Simulation summary

Within GGA-PBE, AsGa$_{4}$In$_{4}$P$_{2}$Sb$_{5}$ in Fmm2, no. 42 is found to have an energy relative to the composition-weighted average of In$_{2}$Ga$_{2}$PAs$_{3}$ and In$_{2}$Ga$_{2}$PSb$_{3}$ in their Pmm2 forms of 6.971 meV/atom.